Calculations on the sodium beryllium lead phosphide Na₂BePbP₂ (P3m1) (-1% isotropic strain within the (0001) plane) with PBEsol yield an energy relative to the unstrained cell of 1.968 meV/atom and a mean in-plane stress, positive in tension of -1.372 GPa.
With r2SCAN, we obtain for BaGe₇P₁₂ (R3̄) (+2% isotropic strain within the (0001) plane) a calculated smallest direct gap of 1.362 eV.
Calculations on the indium gallium sulfide InGaS₃ (R3m) with optB88-vdW (remark: doubtful: the gap is so narrow that the bands may be inverted) yield an electron effective mass of 0.23 m_e.
With PBEsol, we obtain for wurtzite AlP (P6₃mc) (remark: without LO-TO splitting) a highest zone-center phonon of 434 cm-1.